an unsupported (001) nanosheet comprising 4 cationic layers of m-ZrO2 (P21/c) (surface loading of 2 H2O for every 27 Å² of each face) was studied in r2SCAN+rVV10 (remark: this method missed its lab check), where its surface energy per unit area (mean of both faces, relative to the crystal and free H2O at 0 K) equals -0.05 J m⁻² and its average adsorption energy E_ads per H2O molecule, referenced to the clean slab (negative if favourable) equals -1.547 eV. a freestanding ZnO thin film with (11-20) orientation and 10 cation layers derived from the wurtzite structure (P63mc) (surface loading of 4 H2O for every 29 Å² of each face) was studied in r2SCAN+rVV10 (remark: this method missed its lab check), where its surface energy per unit area (mean of both faces, relative to the crystal and free H2O at 0 K) equals -0.94 J m⁻² and its average adsorption energy E_ads per H2O molecule, referenced to the clean slab (negative if favourable) equals -1.040 eV. Within LDA on r2SCAN+rVV10 geometries, a freestanding (110)-oriented rutile SnO2 (P42/mnm) film 4 cation layers thick (double-sided adsorption, 1 NH3 per side per (2×1) cell of 43 Å²) (remark: not checked against measurements) is found to have a surface energy per unit area (mean of both faces, relative to the crystal and free NH3 at 0 K) of 0.60 J m⁻², an E − E(bulk P42/mnm rutile + free NH3) at 0 K of 199.7 meV per cation and an average adsorption energy E_ads per NH3 molecule, referenced to the clean slab (negative if favourable) of -2.013 eV. an unsupported 8-cation-layer (110) slab cleaved from ferroelectric o-HfO2 (Pca21) (polarization axis c, +3% applied biaxial strain, adsorbate-free) was studied in LDA on r2SCAN+rVV10 geometries (remark: not checked against measurements), where its surface energy per unit area (mean of both faces, relative to the equally strained crystal) equals 1.71 J m⁻², its total energy minus that of the strain-free bulk P21/c structure equals 685.5 meV per cation, its energy of the equally strained parent crystal relative to the unstrained bulk monoclinic (P21/c) phase equals 168.4 meV per cation and its unsigned vacuum potential jump ΔV_vac between opposite faces equals 0.00 eV.